Computed values

| Crystal | Functional | Remark | dTS(W-O), breaking bond [Å] | Bader charge on the adsorbate in the transition state (net) [e] | ZPVE correction to the forward barrier height [eV] |
|---|---|---|---|---|---|
| O atom transfer from adsorbed WOCl₃ to the Si-terminated (112) surface of tetragonal WSi₂, leaving WCl₃* | rev-vdW-DF2 | the saddle has no imaginary mode on a rigid slab; further bonds break past the saddle | 2.41 | -2.49 | -0.04 |